Calculated properties

Crystal; Space group; Case; Theory; Result
BaZnBi2; I4/mmm; conduction electrons; HSE06+SOC; "highest power factor over relaxation time (300 K) 57 ×10¹⁰ W/(m K² s); highest power factor over relaxation time (600 K) 96 ×10¹⁰ W/(m K² s); highest power factor over relaxation time (900 K) 96 ×10¹⁰ W/(m K² s)"
HP2-SiS2; P2_1/c; at 300 K; r2SCAN meta-GGA; "lattice thermal conductivity 3.3 W/(m K); isotopically pure lattice thermal conductivity 3.3 W/(m K); lattice thermal conductivity in 100 nm grains 2.3 W/(m K); lattice thermal diffusivity 2.2 mm²/s; isochoric heat capacity 1.48 MJ/(m³ K); heat capacity weighted anharmonic linewidth percent of frequency 0.70"